{"formula": "Hf5Sn3", "sg": "P63/mcm", "case": "r2SCAN-relaxed structure", "xc": "LAK + Boltzmann transport with a constant mean free path", "remark": "not checked against measurements", "[ρ(B) − ρ(0)]/ρ(0) (orbital, B ⊥ J, mean of three axes, Bλ = 100 T nm) [%]": 2.4, "[ρ(B) − ρ(0)]/ρ(0) (orbital, B ⊥ J, mean of three axes, Bλ = 1000 T nm) [%]": 47, "orbital LMR at B × MFP = 100 T nm (mean of three axes) [%]": 0.99, "orbital LMR at B × MFP = 1000 T nm (mean of three axes) [%]": 15}
{"formula": "LiIr3", "sg": "Imm2", "case": "r2SCAN structure, axes a < c < b", "xc": "LAK + Boltzmann transport with a constant mean free path", "remark": "not checked against measurements", "[ρ(B) − ρ(0)]/ρ(0) (orbital, B ⊥ J, mean of three axes, Bλ = 100 T nm) [%]": 0.78, "[ρ(B) − ρ(0)]/ρ(0) (orbital, B ⊥ J, mean of three axes, Bλ = 1000 T nm) [%]": 26, "orbital LMR at B × MFP = 100 T nm (mean of three axes) [%]": 0.22, "orbital LMR at B × MFP = 1000 T nm (mean of three axes) [%]": 6.7}
{"formula": "ZrNi2Al5", "sg": "I4/mmm", "case": "r2SCAN-relaxed structure", "xc": "PBEsol + Boltzmann transport with a constant mean free path", "remark": "not checked against measurements", "[ρ(B) − ρ(0)]/ρ(0) (orbital, B ⊥ J, mean of three axes, Bλ = 100 T nm) [%]": 1.5, "[ρ(B) − ρ(0)]/ρ(0) (orbital, B ⊥ J, mean of three axes, Bλ = 1000 T nm) [%]": 42, "orbital LMR at B × MFP = 100 T nm (mean of three axes) [%]": 0.57, "orbital LMR at B × MFP = 1000 T nm (mean of three axes) [%]": 16}
{"formula": "Pt5CdAs", "sg": "P4/mmm", "case": "r2SCAN-relaxed structure", "xc": "r²SCAN + spin-orbit coupling + Boltzmann transport with a constant mean free path", "remark": "not checked against measurements", "[ρ(B) − ρ(0)]/ρ(0) (orbital, B ⊥ J, mean of three axes, Bλ = 100 T nm) [%]": 1.3, "[ρ(B) − ρ(0)]/ρ(0) (orbital, B ⊥ J, mean of three axes, Bλ = 1000 T nm) [%]": 34, "orbital LMR at B × MFP = 100 T nm (mean of three axes) [%]": 0.39, "orbital LMR at B × MFP = 1000 T nm (mean of three axes) [%]": 12}